Computed values

HfO2: polar orthorhombic HfO2 with 1 C and 3 Si added, and 3 Hf removed, structure 4134d1 by PBEsol → net change in energy since the start -1.12 eV
Ag on Ag(100) at +2% strain, at 290 K and 0.5 ML/s by PBE hop and exchange barriers with kinetic Monte Carlo → fraction of atoms incorporated into the seed layer by exchange 0.0 %
AuCd-type IrMo by r²SCAN → ρ_calc 16.24 g cm⁻³, atomization energy per atom 6.72 eV/atom, electronic density of states at the Fermi level N(EF) 0.65 per eV per atom
C: diamond with 1 N, 2 Si and 1 H added, and 4 C removed, in charge state −1, structure b5e097 by PBEsol → net change in energy since the start 0.13 eV
rhombohedral Th3CsAs4 in No. 166 by PBE → V/N 31.5 Å³ per atom
tetragonal Eu2TeF2 in No. 139 by BEEF-vdW → magnetic moment 2.80 μ_B/atom
tetragonal ZnPt2 in No. 139 by PBE → magnetic moment 0.00 μ_B/atom
orthorhombic Ir3Ni2La5 in No. 71, wavelength: 2000, thickness: 10 by r2SCAN+rVV10, from the optical spectrum → conduction-electron plasma energy 3.06 eV